Within DFT (PBEsol), perovskite SrTiO3 with 2 Y for Sr and 2 Al for Ti in 8 formula units (one quasi-random cell, stress-free, space group P1, pseudocubic axes a ≤ b ≤ c) (remark: the same calculation in PBEsol on the r2SCAN+rVV10 structure missed its lab check) is found to have an optical permittivity along a of 5.62, an optical permittivity along b of 5.55 and an optical permittivity along c of 5.55.

Within rev-vdW-DF2, CHCHCHCHCH on the Si-terminated (111) surface of CoSi2 (remark: this method missed its lab check) is found to have a formation energy (against CH4(g) and H2(g)) of 5.33 eV.

NH3(ads) → NH2(ads) + H(ads) on Al-terminated Al3Ti(110) was studied in RPBE//rev-vdW-DF2 (remark: not checked against measurements), where its reaction energy (each species adsorbed separately) equals -0.16 eV.

Within HSE06 on r2SCAN+rVV10 geometries, polar orthorhombic (Pca21) ZrO2 with La on 12.5% of the cation sites and Ta on 12.5% of the cation sites (stress-free, one quasi-random Zr24La4Ta4O64 cell) (remark: not checked against measurements; the polar phase is strongly distorted) is found to have a computed band gap (counting any defect levels) of 5.23 eV.

Within CCSD(T)//ωB97X-D3(BJ), gaseous SiH(NHtBu) (name: (tert-butylamido)hydridosilicon) (remark: not checked against measurements) is found to have a vertical ionization energy of 8.38 eV and an adiabatic ionization energy of 7.99 eV.

Pt2Ta (Cmcm) (a > b > c setting) was studied in r2SCAN + Boltzmann transport with electron-phonon scattering (remark: this method missed its lab check), where its phonon-limited resistivity at 295 K (along a) equals 27.1 μΩ cm, its phonon-limited resistivity at 295 K (along b) equals 22.1 μΩ cm, its phonon-limited resistivity at 295 K (along c) equals 19.7 μΩ cm, its phonon-limited resistivity at 295 K (from the conductivity's mean over directions) equals 22.6 μΩ cm and its electron mean free path at 295 K, as ρλ over the phonon-limited resistivity equals 7.00 nm.

Ru on the Be site in α-BeO was studied in DD-RSH-CAM (remark: less sure for a partly filled d or f shell; a charge may not be stable; the host's gap may be too wide), where its transition level above valence band (-1/-2) equals 9.56 eV, its transition level below conduction band (-1/-2) equals 2.11 eV, its transition level above valence band (-2/-3) equals 9.76 eV and its transition level below conduction band (-2/-3) equals 1.91 eV.

Within r2SCAN+rVV10, HfCl4 adsorbed on a full inhibitor layer of aniline (bound by aniline + OH* → C6H6N* + H2O; 3.9 per nm²), less one molecule per cell, on amorphous Ta2O5 with 4.7 OH per nm² (1.27 nm² cell) (remark: not checked against measurements; one patch of a glass that a learned potential made; the slab has a lower form) is found to have a molecular adsorption energy (negative if bound) of -1.14 eV.